First-principles data

Within r2SCAN+U, Na2SrMnV2O8 (P21/c) is found to have a me* (DOS) of 10 m_0, an effective conduction band density of states (300 K) of 8.3e+20 cm^-3, a CB1–CB2 separation within the CBM spin channel of 0.00 eV, a spin splitting between the conduction band edges of 0.02 eV, a mh* of 5.5 m_0 and a density of states effective mass of holes of 3.2 m_0. Within r²SCAN, hexagonal Al3Ir (P63/mmc, no. 194) is found to have a real part of the relative permittivity at 633 nm of 13 and an optical dielectric constant (imaginary part, 633 nm) of 9.0. Within r²SCAN, NiAs-type SnPt (remark: metallic, and in good metals electrons carry most of the heat) is found to have an electronic thermal conductivity from the Wiedemann–Franz law at 300 K of 96 W m⁻¹ K⁻¹, a ratio of bulk to shear moduli (K/G) of 3.03, a longitudinal acoustic velocity of 4.04 km/s, a shear wave velocity of 1.94 km/s, a vm of 2.18 km/s, a Debye temp. of 238 K and a minimum lattice contribution to the thermal conductivity of 0.59 W m⁻¹ K⁻¹. Within r²SCAN, monoclinic RuMgCa4 (C2/c, no. 15) is found to have a density of electronic states at εF of 0.69 per eV per atom. triclinic YNH3Br3 (P-1, no. 2) was studied in r2SCAN+rVV10, where its electron effective mass m* equals 2.40 m_0. tetragonal Ag2BaBS4 (I-42m, no. 121) was studied in r²SCAN, where its C_abs/V of a small sphere in water (400–700 nm) equals 3.3 μm²/μm³ and its C_abs/V of a small sphere in water (700–1350 nm) equals 17 μm²/μm³. Mg3Zr2TaN6 (C2/m) was studied in r²SCAN (remark: metallic, and in good metals electrons carry most of the heat), where its ratio of bulk to shear moduli (K/G) equals 1.40, its longitudinal acoustic velocity equals 7.80 km/s, its shear wave velocity equals 4.71 km/s, its vm equals 5.21 km/s, its Debye temp. equals 696 K and its minimum lattice contribution to the thermal conductivity equals 1.9 W m⁻¹ K⁻¹. monoclinic C8H10K2N2Zn (C2/c, no. 15) was studied in r2SCAN+rVV10, where its minimum N–H interatomic distance equals 1.02 Å, its minimum C–H interatomic distance equals 1.07 Å, its nearest-neighbour spacing d(C–C) equals 1.22 Å, its minimum Zn–C interatomic distance equals 2.01 Å and its minimum K–C interatomic distance equals 2.92 Å. monoclinic AgRb3Cs2Cl6 (C2/m, no. 12) was studied in r2SCAN+rVV10 shifted to the HSE06 gap, where its long-wavelength limit of the optical refractive index n∞ equals 1.60, its ε_inf equals 2.56, its n(589 nm) equals 1.62, its zero-frequency electronic birefringence Δn(0) equals 0.023, its birefringence at 589 nm equals 0.024 and its reciprocal dispersive power equals 46. hexagonal Ba3BO3P (P63/mmc, no. 194) was studied in r²SCAN, where its me* (DOS) equals 1.8 m_0, its effective conduction band density of states (300 K) equals 5.9e+19 cm^-3, its energy separation between the two lowest conduction bands equals 0.00 eV, its mh* equals 0.80 m_0, its density of states effective mass of holes equals 4.1 m_0 and its effective valence band density of states (300 K) equals 2.1e+20 cm^-3. Within r2SCAN+rVV10, triclinic C38H38O4 (P-1, no. 2) is found to have an effective mass of electrons at an angle of 17° to the crystallographic a axis of 0.82 m_0, an electron effective mass along an axis tilted 20 degrees from [11−1] of 2.1 m_0 and an electron effective mass along an axis tilted 16 degrees from [011] of 7.3 m_0. LuTiO3Br (C2/m) was studied in r²SCAN, where its effective mass of holes at 3° to the ab-plane normal equals 1.6 m_0, its hole effective mass along [010] equals 2.2 m_0 and its hole effective mass at 3 degrees from the crystallographic a direction equals 2.4 m_0. monoclinic Au4AgHf (C2/m, no. 12) was studied in r²SCAN, where its intraband plasma frequency equals 5.17 eV, its r.m.s. Fermi speed equals 6.24 ×10⁵ m/s, its λ × ρ0 equals 12.7 ×10⁻¹⁶ Ω m², its smallest principal plasma frequency equals 4.72 eV, its largest principal plasma frequency equals 5.85 eV and its ρ × λ (best axis) equals 10.2 ×10⁻¹⁶ Ω m². Within r²SCAN, tetragonal Rh4CaB4 (P42/n, no. 86) is found to have an average QTAIM atomic volume of Ca of 12.8 Å3, an average QTAIM atomic volume of Rh of 16.1 Å3 and an average QTAIM atomic volume of B of 8.5 Å3. Sc6ZrSe8 (Fm-3m) was studied in r²SCAN, where its minimum Sc–Se interatomic distance equals 2.71 Å and its minimum Zr–Se interatomic distance equals 2.77 Å. tetragonal SnGaNi2La (P4/nmm, no. 129) was studied in r²SCAN, where its 5d orbital population per La atom (occupied states) equals 2.2, its occupied La 5d band center relative to the Fermi level equals -2.42 eV, its 4f orbital population per La atom (occupied states) equals 0.2, its occupied La 4f band center relative to the Fermi level equals -1.62 eV, its 3d orbital population per Ni atom (occupied states) equals 8.9 and its occupied Ni 3d band center relative to the Fermi level equals -1.69 eV. orthorhombic Pd3AgO6 (Cmmm, no. 65) was studied in r²SCAN, where its bulk elastic modulus equals 196 GPa. monoclinic YHo2K3O6 (C2/m, no. 12) was studied in r²SCAN, where its hole effective mass along a equals 1.6 m_0, its hole effective mass along [010] equals 1.7 m_0 and its hole effective mass mh* normal to the (001) plane equals 7.2 m_0. Within r2SCAN + spin-orbit coupling, orthorhombic V2Ba2TeO10 (Pbca, no. 61) is found to have a spin splitting of the valence band of 0.00 meV, a k-linear spin-splitting coefficient of the valence band of 0.00 eV Å, a conduction band spin-splitting energy of 0.00 meV and a linear spin-splitting coefficient of the conduction band of 0.00 eV Å. Within r²SCAN, Tutton salt Rb2Mg(SeO4)2·6H2O is found to have a minimum H–O interatomic distance of 0.98 Å, a minimum Se–O interatomic distance of 1.64 Å, a minimum Mg–O interatomic distance of 2.03 Å and a minimum Rb–O interatomic distance of 2.88 Å. Within r²SCAN, monoclinic PrSbO4 (P21/c, no. 14) is found to have a shear modulus of 41.1 GPa, a Young's modulus of elasticity of 113 GPa, a lateral contraction ratio ν of 0.38, a density ρ of 6.68 g/cm3, an inverse volume compressibility of 151 GPa and an elastic anisotropy (universal index) of 16. Within r2SCAN+U, orthorhombic CuPF7 (Imma, no. 74) is found to have an energy above the convex hull of 13 meV per atom and a density ρ of 3.25 g/cm3. Within r2SCAN + spin-orbit coupling, triclinic C18H18GeSn (P-1, no. 2) is found to have a spin splitting of the valence band of 0.00 meV, a k-linear spin-splitting coefficient of the valence band of 0.00 eV Å, a conduction band spin-splitting energy of 0.00 meV and a linear spin-splitting coefficient of the conduction band of 0.00 eV Å. tetragonal AlGa (I41/amd, no. 141) was studied in r²SCAN, where its real part of the relative permittivity at 633 nm equals -65 and its optical dielectric constant (imaginary part, 633 nm) equals 26.